{"compound": "Al1 As8 Ga7", "space_group": "Cm", "system": "germanium incorporated on the arsenic sublattice (site 6 of 6), with 6.25% germanium", "method": "DFT (PBE)", "computed gap between the highest occupied and lowest unoccupied levels [eV]": 0.000}
{"compound": "Br1 I1 Ni1", "space_group": "R3m", "method": "PBE+D3(BJ)", "largest local magnetic moment (spin contribution) [μ_B]": 1.257}
{"compound": "Bi3 Sb1 Te6", "space_group": "Cm", "system": "neutral bismuth vacancy defect (site 1 of 3), supercell size: 30 atoms", "method": "optB88-vdW", "computed maximum gap around the Fermi energy [eV]": 0.261, "computed gap between the highest occupied and lowest unoccupied levels [eV]": 0.000}
{"compound": "1T-TiSe2", "system": "2D slab, layer count 2", "method": "DFT (PBE)", "DOS near EF (about ±0.2 eV) [states/eV per atom]": 0.281}